At the DFT-r2SCAN level, Mn3Pt4Al (space group P4/mmm) shows a maximum magnetic moment on an individual atom of 4.06 Bohr magnetons, a saturation magnetization of 0.44 T, a modulus of the electron spin polarization P(E_F) of 10 % and an E(lowest non-FM order) − E(FM) of -95 meV per magnetic atom.
According to DFT-r2SCAN, hexagonal BaReO₃ (barium rhenium oxide) (space group P6₃/mmc, no. 194) has an incompressibility of 157 GPa.
According to DFT-r2SCAN, CoNi2Cu4 (space group I4/mmm) has a shear modulus μ of 73 GPa and a Young's modulus E of 193 GPa.
At the DFT-r2SCAN level, Ba3Sc2N4 (space group C2/c) shows a mass density of 5.07 g/cm³, a ΔE vs. competing phases of 147 meV atom⁻¹ and a cohesive energy (E_coh) of 4.87 eV/atom.